DFT results

ZnRh2Se4 (space group Fd-3m) by r2SCAN → volumetric mass density 6.83 g/cm3, decomposition energy (negative if stable) 5 meV per atom, E_coh per atom 3.81 eV/atom
hexagonal GeNb₃S₆ (space group #193) by r2SCAN → volumetric mass density 4.56 g/cm3, decomposition energy (negative if stable) -15 meV per atom, E_coh per atom 5.21 eV/atom, N(EF) 0.29 per eV per atom; vs measured: GeNb3S6 (2H-NbS2 superstructure, hexagonal): density 4.64 g/cm³ (calculated from lattice parameters, X-ray)
trigonal YFeSb₂O₆ (space group #163) by r2SCAN+U → volumetric mass density 4.65 g/cm3, decomposition energy (negative if stable) 126 meV per atom
Hf3Sb2N2 (space group R-3m) by r2SCAN → volumetric mass density 10.58 g/cm3, decomposition energy (negative if stable) 142 meV per atom, E_coh per atom 5.98 eV/atom, N(EF) 0.28 per eV per atom
triclinic Ba₈Cd₈O₁₅(O₂) (space group #1), spin-unpolarized by r2SCAN → volumetric mass density 6.78 g/cm3, E_coh per atom 4.19 eV/atom
cubic PaCo₂Al (space group #225) by r2SCAN → volumetric mass density 9.77 g/cm3, decomposition energy (negative if stable) 112 meV per atom, E_coh per atom 5.14 eV/atom, N(EF) 0.38 per eV per atom
triclinic Ga₁₉B₅N₂₄ (space group #1), spin-unpolarized by r2SCAN → volumetric mass density 5.62 g/cm3, E_coh per atom 4.78 eV/atom
orthorhombic TaWSi (space group #69) by r2SCAN → volumetric mass density 14.34 g/cm3, decomposition energy (negative if stable) 90 meV per atom, E_coh per atom 7.22 eV/atom, N(EF) 0.71 per eV per atom
orthorhombic La₅Th₃Ge₆ (space group #38) by r2SCAN → volumetric mass density 7.81 g/cm3, decomposition energy (negative if stable) 128 meV per atom, E_coh per atom 5.12 eV/atom, N(EF) 0.75 per eV per atom
trigonal Bi₄GeTe₄ (space group #164) by rev-vdW-DF2 → volumetric mass density 7.90 g/cm3, decomposition energy (negative if stable) 30 meV per atom, N(EF) 0.02 per eV per atom
monoclinic Ga₂Te₂S (space group #9) by r2SCAN+rVV10 → volumetric mass density 4.99 g/cm3, decomposition energy (negative if stable) 28 meV per atom, E_coh per atom 3.34 eV/atom
tetragonal Pd₇BiAs₂ (space group #139) by r2SCAN → volumetric mass density 10.76 g/cm3, decomposition energy (negative if stable) 21 meV per atom, E_coh per atom 4.00 eV/atom, N(EF) 0.52 per eV per atom
tetragonal ZrBe₂ (space group #141) by r2SCAN → volumetric mass density 4.41 g/cm3, decomposition energy (negative if stable) 65 meV per atom, E_coh per atom 4.57 eV/atom, N(EF) 0.74 per eV per atom; vs measured: ZrBe2 (P6/mmm): density 4.429 g/cm³ (X-ray density)
Ba7Sr16Fe16SnN32 (space group P1) by r2SCAN → volumetric mass density 4.73 g/cm3, E_coh per atom 4.43 eV/atom
ZnNb4S8 (space group P63/mmc) by r2SCAN → volumetric mass density 4.76 g/cm3, decomposition energy (negative if stable) 12 meV per atom, E_coh per atom 5.14 eV/atom, N(EF) 0.32 per eV per atom
orthorhombic ordered Ta₀.₅Nb₀.₅ (space group #65) by r2SCAN → volumetric mass density 12.60 g/cm3, decomposition energy (negative if stable) 9 meV per atom, E_coh per atom 7.19 eV/atom, N(EF) 1.34 per eV per atom
PdPtF8 (space group C2) by r2SCAN+rVV10 → volumetric mass density 6.19 g/cm3, decomposition energy (negative if stable) -8 meV per atom, E_coh per atom 3.20 eV/atom
trigonal TaMo₅Te₈ (space group #144) by r2SCAN → volumetric mass density 7.50 g/cm3, decomposition energy (negative if stable) 21 meV per atom, E_coh per atom 4.18 eV/atom, N(EF) 0.66 per eV per atom
triclinic NiVO₃ (space group #2) by r2SCAN+U → volumetric mass density 5.33 g/cm3, decomposition energy (negative if stable) 12 meV per atom
orthorhombic SnAs₂O₇ (space group #19) by r2SCAN → volumetric mass density 4.17 g/cm3, decomposition energy (negative if stable) 80 meV per atom, E_coh per atom 4.27 eV/atom
orthorhombic CaLa₂ZrO₆ (space group #73) by r2SCAN → volumetric mass density 5.23 g/cm3, decomposition energy (negative if stable) 78 meV per atom, E_coh per atom 6.85 eV/atom
orthorhombic Sc₄SbAs₃H (space group #25), spin-unpolarized by r2SCAN+rVV10 → volumetric mass density 4.93 g/cm3, E_coh per atom 4.57 eV/atom, N(EF) 0.122 per eV per atom
rhombohedral Ag₁₅Cd₄O₂₀ (space group #161) by r2SCAN → volumetric mass density 7.57 g/cm3, decomposition energy (negative if stable) 19 meV per atom, E_coh per atom 3.03 eV/atom, N(EF) 0.35 per eV per atom
cubic RhBi₄ (space group #229) by r2SCAN → volumetric mass density 10.50 g/cm3, decomposition energy (negative if stable) 318 meV per atom, E_coh per atom 2.74 eV/atom, N(EF) 0.69 per eV per atom; vs measured: RhBi4 (α, Ia-3d): density 11 g/cm³ (X-ray)